The (11-20) surface of CuPt-ordered InGaP2 [R3m] (8.1 Å film) was studied in PBEsol, where its ionization potential equals 5.35 eV.
Substitutional Bi on the Se site (Bi_{Se}) (next to 4 Zn) in Zn3Cd2Se3Te2 [Cm, #8] (substitution level 1/9) was studied in HSE06, where its calculated maximum bandgap in the neighbourhood of the Fermi energy equals 0.777 eV and its largest atomic spin magnetic moment equals 0.236 μ_B.
Within PBE+D3, ZnMgAl4O8 [F-43m, #216] is found to have a bulk modulus of 184 GPa.
NbTiO4 [Imm2, #44] was studied in r²SCAN, where its calculated VBM–CBM gap equals 0.00 eV.